1. Si(100)-(2×1), with one H on each dimer atom, C atom (in C2HF3O2; bonded to 3 F and C) of reacted CF3COOH (inserted into a surface Si-Si bond), coverage 0.85 per nm²: r2SCAN on r2SCAN+rVV10 geometries (remark: other products may be lower) Bader charge on C in the ground state 1.85 e
2. fluorinated monoclinic HfO2(-111), with 18.3 F per nm², C atom (bonded to H, O and 2 C) of intact adsorbed iPrOH, coverage 0.76 per nm²: r2SCAN on r2SCAN+rVV10 geometries (remark: the surface is metastable, as it has a lower form; a bond of the surface opens) Bader charge on C in the ground state 0.40 e, final-state Bader charge of C, including the core-hole charge -0.62 e, core-hole-induced increase in the adsorbate's Bader electron count (overestimates CT) 0.12
3. added carbon atom in amorphous Ta36Si14N50, in one cell, at the highest saddle of the easiest endless path, with nearby atoms N 1.42, Si 1.83, Ta 2.10, Ta 2.11, Ta 2.26 Å away: DFT-r2SCAN (remark: a learned potential made the glass) C net atomic charge (Bader partitioning) -1.15 e, partial atomic volume Ω_C (rough estimate) 9.4 Å^3, maximum host-atom displacement (Si atom) 0.85 Å
4. α-quartz silicon(IV) oxide, C-Ge pair (C_{Si}–Ge_{Si}), charge 0, atom: C with 4 O at 1.39 to 1.41 Å, part of the defect: DFT-r2SCAN ground-state Bader charge of C 2.31 e
5. pristine Ru(0001), C atom (bonded to 3 H and Si; one of 3 alike) of intact adsorbed SiMe3(OEt), coverage 0.99 × 10¹⁴ cm⁻²: r2SCAN on r2SCAN+rVV10 geometries (remark: at best metastable, as a reacted form is lower) Bader charge on C in the ground state -0.72 e, initial-state C 1s CLS range over like atoms (max − min) 0.37 eV
6. AlN(0001), with NH2 on three in four of the top Al atoms and NH3 on the rest, C atom (in C4HF5; bonded to H and 2 C) of reacted hexafluorobutadiene (split into C4HF5 (with H from the slab, on N) and F (with no bond to the surface)), coverage 1.00 per nm²: r2SCAN on r2SCAN+rVV10 geometries (remark: the slab has an unscreened polarization field; other products may be lower) Bader charge on C in the ground state 0.24 e, final-state Bader charge of C, including the core-hole charge -1.20 e, core-hole-induced increase in the adsorbate's Bader electron count (overestimates CT) 0.28
7. gaseous tris(isopropylcyclopentadienyl)lanthanum (La(iPrCp)3), C atom (bonded to 3 H and C; the lower in binding energy of 2 such; one of 4 alike), in the isolated-molecule limit: r2SCAN on r2SCAN+rVV10 geometries Bader charge on C in the ground state 0.14 e, final-state Bader charge of C, including the core-hole charge -1.12 e, initial-state C 1s CLS range over like atoms (max − min) 0.18 eV
8. pristine (010) facet of Pnma NiSi (smallest lattice constant b), C atom (bonded to O and Mo; one of 4 alike) of intact adsorbed Mo(CO)6, coverage 0.89 × 10¹⁴ cm⁻²: r2SCAN on r2SCAN+rVV10 geometries (remark: the thin slab distorts; the surface is metastable, as it has a lower form; at best metastable, as a reacted form is lower; a bond of the surface opens) Bader charge on C in the ground state 0.90 e, final-state Bader charge of C, including the core-hole charge 0.26 e, core-hole-induced increase in the adsorbate's Bader electron count (overestimates CT) 0.90, initial-state C 1s CLS range over like atoms (max − min) 0.21 eV
9. dimerized (100) surface of Si0.5Ge0.5 with (2×1) periodicity and one hydrogen atom adsorbed on each dimer atom, C atom (in C6H18HfN3; bonded to 3 H and N; one of 6 alike) of the adsorbed product of the step Si-H* + Hf(NMe2)4 → Si-Hf(NMe2)3* + HNMe2, coverage 0.82 × 10¹⁴ cm⁻²: r2SCAN on r2SCAN+rVV10 geometries (remark: one random arrangement of the alloy; the product may have lower forms) Bader charge on C in the ground state 0.40 e, final-state Bader charge of C, including the core-hole charge -0.73 e, core-hole-induced increase in the adsorbate's Bader electron count (overestimates CT) 0.16, initial-state C 1s CLS range over like atoms (max − min) 0.24 eV
10. bare CoSi2(111), ending in a Si-Co-Si trilayer, C atom (bonded to H and 2 O) of intact adsorbed HCOOH, coverage 0.91 per nm²: r2SCAN on r2SCAN+rVV10 geometries (remark: at best metastable, as a reacted form is lower) Bader charge on C in the ground state 1.63 e, final-state Bader charge of C, including the core-hole charge 0.36 e, core-hole-induced increase in the adsorbate's Bader electron count (overestimates CT) 1.08
11. (0001) face of beta-Si3N4 bearing 6.0 NH2 and 6.0 NH species per square nanometre, C atom (in C10H14IrO4; bonded to O and 2 C; one of 4 alike) of the adsorbed product of the step N-H* + Ir(acac)3 → N-Ir(acac)2* + Hacac, coverage 0.67 × 10¹⁴ cm⁻²: r2SCAN on r2SCAN+rVV10 geometries (remark: the product may have lower forms) Bader charge on C in the ground state 0.74 e, initial-state C 1s CLS range over like atoms (max − min) 0.21 eV
12. hydroxylated m-ZrO2(-111) at a bridging OH coverage of 4.5 nm⁻², C atom (in C5H6OZr; bonded to H, 2 C and Zr; one of 5 alike) of the adsorbed product of the step (O)2Zr(C5H5)(NMe2)* + H2O → (O)2Zr(C5H5)(OH)* + HNMe2 (earlier: ZrCp(NMe2)3 binds at O-H and loses NMe2 as HNMe2, then the grafted group loses NMe2 as HNMe2 to another O-H), coverage 0.75 × 10¹⁴ cm⁻²: r2SCAN on r2SCAN+rVV10 geometries (remark: the product may have lower forms) Bader charge on C in the ground state -0.19 e, final-state Bader charge of C, including the core-hole charge -1.27 e, core-hole-induced increase in the adsorbate's Bader electron count (overestimates CT) 0.21, initial-state C 1s CLS range over like atoms (max − min) 0.07 eV
13. 0.25 ML O(fcc)/Ir(111)-(2×2), C atom (in CO; bonded to O, and to Ir of the surface) of reacted CoCp(CO)2 (split into C6H5CoO (on Ir) and CO (on Ir)), coverage 0.98 × 10¹⁴ cm⁻²: r2SCAN on r2SCAN+rVV10 geometries (remark: other products may be lower) Bader charge on C in the ground state 1.00 e, final-state Bader charge of C, including the core-hole charge 0.31 e, core-hole-induced increase in the adsorbate's Bader electron count (overestimates CT) 1.13
14. gaseous (hexafluoroacetylacetonato)(vinyltrimethylsilane)copper (Cu(hfac)(vtms)), C atom (bonded to O and 2 C; one of 2 alike), in the isolated-molecule limit: r2SCAN on r2SCAN+rVV10 geometries Bader charge on C in the ground state 0.88 e, final-state Bader charge of C, including the core-hole charge -0.26 e
15. hydroxylated MgO(111), with 13.1 bridging OH per nm², C atom (in C2F3O2; bonded to 2 O and C) of the adsorbed product of the step OH* + CF3COOH → O2CCF3* + H2O, coverage 1.09 per nm²: r2SCAN on r2SCAN+rVV10 geometries (remark: the product may have lower forms; less sure, as electrons probably drifted into a level that the hole pulls down) final-state Bader charge of C, including the core-hole charge 0.56 e, core-hole-induced increase in the adsorbate's Bader electron count (overestimates CT) 0.42
16. bare Mo(110), C atom (in C2H5; bonded to 3 H and C, and to Mo of the surface; one of 2 alike) of the adsorbed product of the step ZnEt* → Zn* + Et* (earlier: ZnEt2 dissociates at its bond to Et), coverage 0.89 per nm²: r2SCAN on r2SCAN+rVV10 geometries (remark: the product may have lower forms) Bader charge on C in the ground state -0.04 e, final-state Bader charge of C, including the core-hole charge -1.12 e, core-hole-induced increase in the adsorbate's Bader electron count (overestimates CT) 0.62, initial-state C 1s CLS range over like atoms (max − min) 0.13 eV